First-principles data

Calculations on interstitial H near the interface of Al2O3 on cation-terminated In0.5Ga0.5As(001) (0.6 Å into the amorphous Al2O3 from interface 1, the upper cation-terminated (001) face of In0.5Ga0.5As against Al2O3, bonded to 1 O at charge +1, bonded to 1 O at charge -1, Fermi level at the VBM of In0.5Ga0.5As, against H2 molecules) with HISS (remark: one site in one model; not checked against measurements) yield a formation energy, charge state +1 of -0.84 eV.

With r²SCAN+rVV10, we obtain for the band of the O-H stretch of weakly hydrogen-bonded OH bonded to Hf and Si (mixed with the O-H stretch of hydrogen-bonded OH bonded to Si; one mode per cell) at the reacting site after the step O-HfCl3* + glycol → O-HfCl2(OCH2CH2OH)* + HCl (earlier: HfCl4 binds at O-H and loses Cl as HCl) on α-cristobalite SiO2(101) surface with 4.9 single silanol groups per nm² (computational cell 1.6 nm² in area) (remark: such values missed their lab check in r2SCAN+rVV10; the product may have lower forms) a harmonic frequency of 3667 1/cm and a vibrational wavenumber in the harmonic approximation with hydrogen exchanged for deuterium of 2669 1/cm.

Calculations on a Mo_In-V_In pair in bixbyite indium sesquioxide (on In bonded to 6 O at 2.18 Å on average and In bonded to 6 O at 2.19 Å on average, magnetization 1 μB per cell at charge +1 and 0 μB per cell at charge 0) with DD-r²SCAN (remark: one charge is never the lowest (negative U); the host also self-traps holes; such barriers missed their lab check, and real ones can be far lower) yield a Marcus barrier height for hole trapping at the defect with charge 0 of 0.04 eV.

With BEEF-vdW on rescaled rev-vdW-DF2 geometries, we obtain for a single W-for-Ta substitution 3.3 Å deep in the N-terminated ε-TaN(10-11) slab (remark: the same calculation in rev-vdW-DF2 missed its lab check on pure metals) a substitution energy of W for Ta relative to bulk W and bulk Ta of 1.45 eV.

Calculations on the point defect N_S in zinc-blende ZnS (spin magnetic moments of 0 and 1 μB in charge states +1 and 0, respectively) with HISS (remark: it has rearranged away from the named sites; a lower electronic state was found; one vibration describes it poorly; such values missed their lab check) yield a Huang–Rhys factor on the q = +1 potential energy surface, starting from the q = 0 structure of 27, an effective vibrational quantum ħΩ at charge +1 along the generalized coordinate Q between charge states +1 and 0 of 48 meV, a Huang–Rhys factor on the q = 0 potential energy surface, starting from the q = +1 structure of 120 and an effective vibrational quantum ħΩ at charge 0 along the generalized coordinate Q between charge states +1 and 0 of 31 meV.

With ωB97M-V//ωB97X-D3(BJ), we obtain for the gas-phase dissociative electron attachment e⁻ + Y(OH)(OEt)2 → Y(OH)(OEt) + OEt⁻ (remark: not checked against measurements) a thermodynamic energy threshold E_thr at 0 K of 3.20 eV.

Calculations on substitutional V on the Ta site in amorphous Ta39Al14N47 (mean of the per-site values) with r2SCAN meta-GGA (remark: a learned potential made the glass) yield a QTAIM charge of V of 1.29 e, an atomic volume of V from Bader analysis of 10.5 Å³, a μ(V) of 1.00 μB and a shortest V–X distance (X = any atom) of 2.02 Å.

With RPBE//rev-vdW-DF2, we obtain for cyclo[CCH(O)CH2CH2CHCHCH2CH2]* + * → cyclo[CCH(O)CH2CH2CCHCH2CH2]* + H* over Ir(100) (remark: not checked against measurements) a reaction energy at infinite separation of the adsorbed species of -0.51 eV.

Calculations on an Au_Si-Ga_Si pair in c-elemental silicon (spin magnetic moments of 1 and 2 μB in charge states +1 and 0, respectively) with r2SCAN meta-GGA (remark: the spin is unsure; this method missed its lab check) yield a transition level ε(+/0) measured from the VBM of 0.10 eV and a donor ionization energy (+/0) of 0.68 eV.

Calculations on a two-layer ZrSSe on SnSe2 heterostructure in the AbC AcB stacking, with S-Zr-Se sequence from the bottom in the top layer (stacking order: bottom → top, anions: uppercase, in-plane lattices: strained to match) with optB86b-vdW (remark: not checked against measurements) yield an electrostatic potential step Δφ across the slab (vacuum above minus below) of -86.5 mV, a wavenumber of the rigid-layer shear mode of 12.5 1/cm and a rigid-layer breathing mode frequency of 29.9 1/cm.

With PBE0-D3(BJ)/SMD//B3LYP-D4, we obtain for Si–Si oxidation in SiF3–SiH(SiH3)2 (Si cluster model) by CH3COOOH(aq) (3 more waters included explicitly, 1 mol dm⁻³ etchant, oxidation proceeds stepwise) (remark: this method missed its lab check) a ΔG‡(25 °C, largest rise from reactants or any earlier minimum) of 39.3 kJ/mol and a log10 k (Eyring, per bond, k in s⁻¹, 25 °C, 1 M etchant) of 5.9.

Calculations on AlI3 on the Al/Ir-terminated (110) surface of IrAl at an initial CH2CHCH2 coverage of 2.9 nm⁻² (slab area 1.02 × 10⁻¹⁴ cm² per cell) with rev-vdW-DF2 yield a Bader charge on the adsorbate (net) of 0.18 e, a work function shift upon adsorption of 1.14 eV and an ω_max of the adsorbate (harmonic) of 348 1/cm.

With r2SCAN meta-GGA, we obtain for an O vacancy holding one H (charge +1) in a-In–Ga–Zn–O with cation ratio In:Ga:Zn = 1:1:4 (remark: not checked against measurements; a learned potential made the glass; without the cell's charged background, about 0.2 eV higher per unit of positive charge; with the core hole its sign may differ; some sites include a lasting rearrangement of the glass) an initial-state O 1s core-level shift (CLS) in binding energy versus the same atoms in the pristine host, averaged first over O within a 4 Å radius of the defect and then over 18 defect sites of 0.12 eV, an initial-state ΔEB(O 1s) (mean for the defect's O neighbors within 4 Å, referenced to the same atoms in the defect-free cell, lowest of 18 sites) of -0.30 eV and a maximum over 18 defect sites of the mean initial-state O 1s core-level binding-energy shift of O atoms within 4 Å of the defect, relative to the same atoms without the defect of 0.34 eV.

Calculations on vacancy-mediated migration of Au in vanadium mononitride (space group P-6m2, no. 187) (substituting for N, as a complex with a vacant N site) with PBEsol on r²SCAN geometries (remark: not checked against measurements; an upper bound; activation energies built on it missed their lab check) yield a migration barrier within the (001) plane of 3.67 eV, an upper bound on the barrier to 3D long-range migration, Em of 3.73 eV and an energy of the highest solute–vacancy exchange transition state above the lowest-energy solute–vacancy pair of 1.65 eV.

With PBEsol on HSE06 geometries, we obtain for a Sc_Hf-Sc_Hf pair in hafnium zirconate (space group Pc, no. 7) (polar orthorhombic phase, Hf and Zr in alternate (001) planes, charge -1, spin 1/2, about C1 symmetry, nucleus: Sc with 7 O at 2.06 to 2.30 Å, part of the defect, 2.25 Å from the atom with the most spin) (remark: transition-metal guests' couplings missed their lab check; this charge is never the stable one) a Fermi contact hyperfine coupling of ⁴⁵Sc of -8.70 MHz and a (A∥ − a_iso)/2 for the ⁴⁵Sc nucleus of 0.63 MHz.

Calculations on the aqueous cleavage of the Si-N bond of SiF3-N(SiH3)2 (a cluster model of silicon nitride) by water (6 further explicit waters, in pure water, associative path) with ωB97M-V/SMD//B3LYP-D4 (remark: this method missed its lab check; the change with temperature is unreliable; the vibrations don't confirm a saddle; ωB97M-V's Si-N barriers are far below those from measured etch rates) yield a ΔG‡(80 °C, largest rise from reactants or any earlier minimum) of 43.0 kJ/mol, a log10 of the Eyring rate constant per bond (s⁻¹) in pure water at 80 °C of 6.5, a ΔG‡(160 °C, largest rise from reactants or any earlier minimum) of 56.9 kJ/mol and a log10 of the Eyring rate constant per bond (s⁻¹) in pure water at 160 °C of 6.1.

With r2SCAN meta-GGA, we obtain for an O atom (bonded to 2 Ga and 1 Zn; 2.86 Å from the defect) at interstitial H (charge -1; as H on metal; nearest metals Zn at 1.7 Å, In at 1.8 Å, In at 2.6 Å, In at 3.3 Å and Ga at 3.7 Å) in a-In–Ga–Zn–O with cation ratio In:Ga:Zn = 3:2:1 (remark: not checked against measurements; a learned potential made the glass; usually not the lowest form at this charge; without the cell's charged background, about 0.2 eV higher per unit of positive charge; with the core hole its sign may differ) an initial-state O 1s core-level binding energy shift relative to the O average in the defect-free film of -0.01 eV and an O 1s binding energy shift without final-state effects, relative to the same atom in the absence of the defect of 0.02 eV.

Calculations on the point defect Re_Mo in molybdenite (molybdenum(IV) sulfide) (space group P63/mmc, no. 194) (2H, expt. lattice, +1 charge state) with r2SCAN meta-GGA (remark: such values missed their lab check, which had only other elements) yield an average change in sulfur 2p binding energy from its perfect-crystal value for 6 atoms 2.4 Å from the defect center (initial-state approximation) of 0.70 eV, an average change in molybdenum 3d binding energy from its perfect-crystal value for 6 atoms 3.2 Å from the defect center (initial-state approximation) of 0.48 eV and an average change in sulfur 2p binding energy from its perfect-crystal value for 3 atoms 4.0 Å from the defect center (initial-state approximation) of 0.39 eV.

Calculations on the reaction Mn(NMe2)2* → Mn vacancy + Mn(NMe2)2(g) at a top Mn atom (originally bonded to 5 Cl) on MnCl2(10-14) (1.58 nm² cell) with HSE06-D3(BJ)//r²SCAN+rVV10 (remark: not checked against measurements) yield an E_des of the etch product of 3.57 eV.

Calculations on the reactant complex of the gas-phase abstraction HfI4 + GeH3 → HfI3 + GeH3I (doublet) with ωB97X-D3(BJ) yield a S − S(separated reactants) at 298 K and 1 bar of -145.8 J/(mol K), a r(Hf–Ge) for the extra bond linking the two reactants of 3.01 Å, an order of the additional hafnium-germanium bond between the two reacting species from Mayer analysis of 0.37, a net charge of the first reactant fragment from Hirshfeld population analysis of -0.02 e and a spin density summed over the first reactant's atoms of 0.45.

With HSE06 hybrid DFT, we obtain for O_i near the Al2O3/4H-SiC(0001) interface (5.2 Å from interface 2 on the amorphous Al2O3 side, C face (000-1) of 4H-SiC, q = 0: 2 Al bonds, q = -2: 3 Al bonds) (remark: one site in one model; one charge is only metastable; its depth differs with its charge; this method missed its lab check) a trap energy ET − EV for the -1/-2 transition, with EV of 4H-SiC of -0.43 eV, a -1/-2 transition level below the CBM of 4H-SiC of 3.57 eV, a (-1/-2) charge transition level above the a-Al2O3 VBM of 1.54 eV and a conduction band minimum of amorphous Al2O3 minus the (-1/-2) charge transition level of 3.90 eV.

With PBEsol on r²SCAN+rVV10 geometries, we obtain for a shorted FeCAP made of (001)-oriented Pca21 Hf0.5Zr0.5O2 and (111)-oriented, titanium-terminated TiN electrodes (8 cation planes thick, ordered alloy, rock-salt TiN strained to fit the film, abrupt single-domain model, polarization counted from cubic fluorite, with Ti in place of all the outermost cations at its top interface, polarized toward the top interface) (remark: not checked against measurements; sensitive to spin; electrons in the film probably pin an interface's barrier; the film became distorted at an interface; the reference film became distorted at an interface) an electron barrier shift ΔΦe at the upper interface (nonstoichiometric minus stoichiometric) of 0.28 eV.

With RPBE//r²SCAN+rVV10, we obtain for the removal of one surface atom as LaBr3(g) on rearranged hydroxyl-terminated (OH) hexagonal La2O3(0001) slab in which Br atoms replace 5.0 OH groups per nm² (periodic surface cell, 1.20 nm² in area) (remark: not checked against measurements; a rebuilt layer, which a real surface needn't reach; an upper bound) a ΔE_removal at the most favorable site found, with any ligands drawn from the surface of 3.37 eV.

With rev-vdW-DF2, we obtain for an ordered monolayer of the alkyne C10H18 (R-C≡CH → RCC* + ½ H2, R = octyl) on clean Al(111) (4.15 × 10¹⁴ molecules/cm², 2 per cell) (remark: this kind of calculation missed its lab check; such tilts were far too large) an average angle between the molecular tails and the surface normal of 47 deg.

With DD-RSH-CAM, we obtain for the point defect Ba_Si in zircon-type ZrSiO4 a distance between Ba and its nearest neighbor O in the -2 charge state of 2.26 Å and an off-center displacement of Ba (charge state -2) of 0.92 Å.

Calculations on the gas-phase ion-pair formation e⁻ + W(vtms)(CO)4 → W(vtms)(CO)3⁻ (rearranged) + CO⁺ + e⁻ (vtms: vinyltrimethylsilane) with B2GP-PLYP-D3(BJ)//ωB97X-D3(BJ) (remark: not checked against measurements) yield a thermodynamic energy threshold E_thr at 0 K of 14.14 eV.

With DD-PBE0 on HSE06 geometries, we obtain for Mn on Ga's site next to interstitial Be in wurtzite GaN (space group P63mc) (charge +2, spin 2, about Cs symmetry, nucleus: Mn with 4 N at 1.93 to 2.21 Å, part of the defect and with the most spin) (remark: not checked against measurements) a CQ(⁵⁵Mn) of 75.3 MHz.

With r²SCAN+rVV10, we obtain for the etch step (*Ge)3GeH + N2O(g) → (*Ge)2GeH-O-*Ge + N2(g) (N2O inserting O into the Ge-Ge back bond) on H-covered Ge(111) with one adatom bound to each topmost Ge (simulation box with 1.25 nm² in-plane area) a shorter newly formed Ge-O bond length in the product of 1.77 Å and a longer new Ge-O bond, product-state length of 1.80 Å.

With r2SCAN meta-GGA, we obtain for an In atom (neighbours O at 2.09, 2.09, 2.11, 2.20 and 2.26 Å; nearest metal Zn at 3.21 Å; 4.7 Å from the defect) at an O vacancy holding one H (charge 0; as H on metal; the missing O was bonded to 3 In; nearest metals In at 2.0 Å, In at 2.3 Å, Zn at 2.8 Å, In at 2.8 Å and Zn at 3.2 Å) in amorphous indium zinc oxide with an atomic In:Zn ratio of 1:1 (remark: not checked against measurements; a learned potential made the glass; it may ionize in a larger cell; this method's Ga and In couplings were 30 to 70% too small in two measured radicals; the isotropic part lacks core polarization; this form is never the stable one in HSE06) a ¹¹⁵In isotropic hyperfine coupling constant of 86.7 MHz, a ¹¹⁵In hyperfine coupling tensor principal component (smallest in magnitude) of 84.7 MHz, a ¹¹⁵In A-tensor principal value (middle by absolute value) of 84.8 MHz and a ¹¹⁵In HFCC (largest-magnitude principal component) of 90.4 MHz.

With HSE06 hybrid DFT, we obtain for the point defect Tc_Al in w-aluminium nitride (charge -2, spin 2, about Cs symmetry, nucleus: Al with 4 N at 1.81 to 1.90 Å, 3.24 Å from the atom with the most spin) (remark: the isotropic part lacks core polarization) an isotropic hyperfine parameter a for ²⁷Al of 4.66 MHz and a ²⁷Al anisotropic hyperfine constant b (A∥ = a + 2b) of 0.53 MHz.

With HSE06 ΔSCF on r²SCAN+rVV10 geometries, we obtain for an N atom (bonded to 2 C and Si) of intact adsorbed SiMe2(NMe2)2 on In0.5Ga0.5As(110) (clean surface) (coverage 0.69 × 10¹⁴ cm⁻²) (remark: its lab check passed, but had no case like this; the alloy is an ordered stand-in) an EB(N 1s) (adsorbate-free surface E_vac = 0, calibrated to one experimental line) of 403.68 eV.

Calculations on the reaction Mo((CH3)3CN)2(N(CH3)2)2* → Mo((CH3)3CN)2(CH3NCH2)(N(CH3)2)* + H* on Mo(321) precovered with 1.8 (CH3)3CN per nm² (slab area 1.67 × 10⁻¹⁴ cm² per cell) with rev-vdW-DF2 (remark: this method missed its lab check on clean surfaces' barriers; the clean surface's value is doubtful) yield a change in apparent activation energy relative to the clean surface, both measured from the gas phase of 1.14 eV.